DFT results

ordered InP₀.₅As₀.₅ [P3m1], (11-20)-oriented surface, 4.3 Å slab by PBE -> surface formation energy 0.38 J m-2
As2 Ca1 Co2 [I4/mmm], (1 0 1)-oriented surface, 11.0 Å slab by r2SCAN (remark: doubtful: it includes the strain energy of another functional's geometry) -> surface formation energy 1.24 J m-2
YInN2 [P4/mmm], (110) surface, 9.6 Å film by PBEsol (remark: doubtful: it includes the strain energy of another functional's geometry) -> surface formation energy 0.96 J m-2
zinc-blende gallium arsenide [F-43m], (1 1 0)-oriented surface, 4.0 Å slab by r2SCAN -> surface formation energy 0.57 J m-2; vs experimental value: surface energy 0.87 J/m² ((110) face, fracture energy, fracture experiments)
CaGa2Sb2 [R-3m], (11-20) surface, 8.7 Å film by PET-MAD-S 1.6 (machine-learned potential) -> surface formation energy 0.72 J m-2
hcp cobalt [P6₃/mmc], (0001)-oriented surface, 11.9 Å slab by PBEsol -> surface formation energy 2.52 J m-2; vs experimental value: Co (β (HCP), P63/mmc): mean surface energy 2.1 J/m²
Ba1 F2 I2 Sr1 [R-3m], (11-20)-oriented surface, 4.3 Å slab by PBEsol -> surface formation energy 0.14 J m-2
wolframite-type ScTaO4 [P2/c], (001) surface, 7.7 Å film by PBE -> surface formation energy 1.33 J m-2
c-boron phosphide, (1 1 0)-oriented surface, 6.4 Å slab by vdW-DF-C09 (remark: doubtful: it includes the strain energy of another functional's geometry) -> surface formation energy 2.39 J m-2
antifluorite Mg2Sn [Fm-3m], (111) surface, 11.8 Å film by PET-OMat-S (machine-learned potential) -> surface formation energy 0.43 J m-2
C3 Nb1 Ta2 [I4/mmm], (0 0 1)-oriented surface, 20.0 Å slab by PBEsol -> surface formation energy 1.63 J m-2
As1 Ga1 In2 Sb2 [Cm], (0 1 0)-oriented surface, 6.7 Å slab by r2SCAN (remark: doubtful: it includes the strain energy of another functional's geometry) -> surface formation energy 0.53 J m-2
orthorhombic palladium monogermanide, (0 1 0)-oriented surface, 3.5 Å slab by optB86b-vdW (remark: doubtful: it includes the strain energy of another functional's geometry) -> surface formation energy 1.16 J m-2
tetragonal WO3 [P4/ncc], (100) surface, 7.9 Å film by r2SCAN -> surface formation energy 0.95 J m-2
rutile tin dioxide [P4₂/mnm], (1 0 0)-oriented surface, 4.8 Å slab by PBE -> surface formation energy 1.07 J m-2
YFeNiSi2 [I-4m2], (100) surface, 7.7 Å film by PBEsol (remark: doubtful) -> surface formation energy 2.29 J m-2
Ge1 S1 Se1 Sn1 [Pmc2₁], (1 1 0)-oriented surface, 8.8 Å slab by PBEsol -> surface formation energy 0.32 J m-2
Cu1 Ti1 [P-6m2], (11-20)-oriented surface, 8.1 Å slab by PBE -> surface formation energy 1.51 J m-2
B20 CoSi [P213], (001) surface, 6.6 Å film by PBEsol -> surface formation energy 2.24 J m-2
Al1 Mn2 Zn1 [P4/mmm], (1 1 0)-oriented surface, 7.7 Å slab by PBEsol -> surface formation energy 2.08 J m-2
Au1 Sb1 Te2 [R3m], (11-20)-oriented surface, 6.2 Å slab by PBE -> surface formation energy 0.27 J m-2
tetragonal zirconia, (1 0 0)-oriented surface, 16.3 Å slab by SevenNet-l3i5 (machine-learned potential) -> surface formation energy 1.05 J m-2; vs experimental value: ZrO2 (tetragonal, P42/nmc): mean surface energy 0.9 J/m² (nanostructure, surface enthalpy, nanocrystalline samples, area from XRD crystallite size, oxide melt solution calorimetry)
FeB-type YNi [Pnma], (010) surface, 10.3 Å film by PBEsol (remark: doubtful: it includes the strain energy of another functional's geometry) -> surface formation energy 1.43 J m-2
breithauptite (nickel antimonide), (10-10)-oriented surface, 10.2 Å slab by PET-MAD-S 1.6 (machine-learned potential) -> surface formation energy 0.95 J m-2